First-principles data

A Ge_Au⁰ center in tetragonal ZrAuGe2 [P4/mmm] (32-atom cell) was studied in r2SCAN+SOC, where its DOS within ~0.4 eV of EF equals 0.431 states/eV per atom.
Within r2SCAN, Zr3Pd2Zn7 [C2/m] is found to have a DOS within ~0.4 eV of EF of 0.793 states/eV per atom.
Within r2SCAN, Si substituting for Al in SrNiAl2 [Cmcm] (1 in 16) is found to have a DOS within ~0.4 eV of EF of 0.474 states/eV per atom.
A Cd_Cu center in cubic ZrCo4Cu [F-43m] (1 in 4) was studied in optB86b-vdW, where its DOS within ~0.4 eV of EF equals 1.243 states/eV per atom, its electron spin polarization in an energy window around EF equals -55.51 %, its total spin magnetic moment of the cell equals 16.43 μB and its largest single-site spin moment (m_max) equals 1.170 μB.
Within r2SCAN+SOC, hexagonal Mg3Ir2RhSn3 [P-62m] is found to have a DOS within ~0.4 eV of EF of 0.403 states/eV per atom.
Within PBEsol, an Au_Zr center in tetragonal ZrS [P4/nmm] (1 in 16) is found to have a DOS within ~0.4 eV of EF of 0.542 states/eV per atom.
A neutral Zn vacancy (6-fold site) in NiZn2O4 [Imma] (28-atom cell) was studied in PBEsol, where its DOS within ~0.4 eV of EF equals 0.470 states/eV per atom.
orthorhombic W3Ru3Pt2 [Pmmm] was studied in OFR2, where its DOS within ~0.4 eV of EF equals 0.643 states/eV per atom.
trigonal Co3Pd5Ni2 [P3m1] was studied in PBEsol, where its DOS within ~0.4 eV of EF equals 1.239 states/eV per atom, its electron spin polarization in an energy window around EF equals -58.03 % and its largest single-site spin moment (m_max) equals 2.013 μB.
Ag substituting for Ni in SrNi2Zn3 [P6/mmm] (1 in 12) was studied in HSE06, where its DOS within ~0.4 eV of EF equals 0.392 states/eV per atom.
Within OFR2, tetragonal RuCu3Zn4 [P4/mmm] is found to have a DOS within ~0.4 eV of EF of 0.371 states/eV per atom.
A Ga_Ge center in tetragonal VWGeSi3 [P4mm] (1 in 4) was studied in LDA, where its DOS within ~0.4 eV of EF equals 0.350 states/eV per atom.